* TaNbSe2S2I4, two-dimensional (2D) nanosheet, +1.5% in-plane uniaxial strain perpendicular to the shortest lattice vector: HSE06@PBE theoretical energy band gap 2.17 eV
* B2NP [P3m1]: DFT-PBE theoretical energy band gap 0.44 eV
* hexagonal RbPb2PBr2 [P-6m2], ε_biax = +2% in the (0001) plane, all other strains zero: GW (G₀W₀@PBE) theoretical energy band gap 0.52 eV
* monoclinic YInAl2N4 [P2/m]: DFT (LDA) theoretical energy band gap 1.29 eV
* hexagonal BaAlGaO3F2 [P-62c]: DFT-PBEsol theoretical energy band gap 4.05 eV
* rhombohedral PbGeO3 (lead metagermanate) [R32]: PBE+D3(BJ) theoretical energy band gap 0.97 eV; vs measured: PbGeO3 (phase not stated): optical gap = 3.94 eV (powder, nanostructure, flower-like microstructures of nanorods 100-300 nm wide, optical absorption edge)
* monoclinic ordered Sn0.75Ge0.25O [Cm]: B3LYP theoretical energy band gap 2.70 eV
* triclinic ScInGeSiO7 [P1]: DFT-HSE06 theoretical energy band gap 5.17 eV
* K3NaCr2O8 [P-3m1]: DFT-PBE theoretical energy band gap 2.97 eV
* InGaP2 [Pmn21], +4.5% shear strain between [001] and [100]: HSE06@PBE theoretical energy band gap 1.69 eV; vs measured: unstrained Ga0.5In0.5P (alloy, F-43m): band gap = 1.9 eV (298 K, direct, disordered, lattice-matched to GaAs, spectroscopic ellipsometry)
* tetragonal ordered ZnSe0.5Te0.5 [P-4m2]: GW (G₀W₀@PBE) theoretical energy band gap 1.65 eV; vs measured: ZnSe0.5Te0.5 (alloy, F-43m): band gap = 2.3 eV
* cubic Au4NBr [P-43m]: GW (G₀W₀@LDA) theoretical energy band gap 1.88 eV